Computed values

Formula, Symmetry, System, Method, Remark, Shortest interatomic distance [angstrom]
monoclinic Cd2SnO4, C2/m, -, HSE06, -, 2.017
monoclinic Sc2MnFeCGe2, Cm, -, GGA-PBEsol, -, 1.767
monoclinic Ti2WMoC4, C2/m, -, r²SCAN, -, 2.158
monoclinic TiTa2Nb2, C2/m, -, r²SCAN, -, 2.799
monoclinic Ti2Cr2C3(001) surface, C2/m, 4.8 Å thin film, r²SCAN, "doubtful: the cells may be in different spin or electronic states, so their differences needn't come from the stated change", 1.837
monoclinic La3Ga2Ge4, C2/m, -, r²SCAN, -, 2.533
monoclinic ordered Sc0.2In0.8N, Cm, -, HSE06, -, 2.094
monoclinic ordered Ta0.5Nb0.5P, Pc, -, r²SCAN, -, 2.529
monoclinic OsSbTe, P2_1/c, -, r²SCAN, -, 2.607
monoclinic CsAgTeS3, P2_1/c, -, GGA-PBEsol, -, 2.381
Li2MnTeO6, C2, -, HSE06, -, 1.885
monoclinic Ta2Pd4Au3, C2/m, -, r²SCAN, -, 2.766
monoclinic PdAuBi4, P2_1/c, -, r²SCAN, -, 2.777
In2Ga2As3Sb, Cm, -, r²SCAN, -, 2.468
monoclinic Y2AuP2O, C2/m, -, r²SCAN, -, 2.205
monoclinic Ag8Al3, C2/m, -, r²SCAN, -, 2.790